- bare Cu(111) against SiOCH (modelled by methylated amorphous SiO2 with 2.8 Si-CH3 and 1.4 OH per nm²), initial uptake of RuO4 after the inhibitor butylphosphonic acid (100 Pa; a layer with a one-molecule gap in each cell wherever it stays, which leaves SiOCH with none), gas-phase precursor at a pressure of 10 Pa: transition-state theory on r²SCAN+rVV10 (no better than guessing on published processes) (remark: this method missed its lab check on sticking probabilities; first steps on ideal surfaces, not a film's selectivity; one patch of a glass that a learned potential made; the slab may have a lower form; this approach missed its lab check on selectivity; uptake on Cu(111) is rough; uptake on SiOCH may be too low) base-10 logarithm of the uptake rate on Cu(111) relative to SiOCH at 150 °C 12.8, base-10 logarithm of the uptake rate on Cu(111) relative to SiOCH at 250 °C 10.6, base-10 logarithm of the uptake rate on Cu(111) relative to SiOCH at 350 °C 8.8